First-principles data

formula; symmetry; system; observed; theory; bulk modulus [GPa]
InAs; P63mc, #186; with the lattice vectors of InP; unstrained InAs (zincblende, F-43m): bulk modulus 60 GPa; DFT-PBE; 80
NiPdCo2; Cmmm, #65; -; -; MACE-MPA-0 (machine-learned potential); 195
TaAs; I41md, #109; with the lattice vectors of TaP; -; DFT-PBEsol; 289
MoMnN; P2/c; -; -; PET-OMat-S (machine-learned potential); 160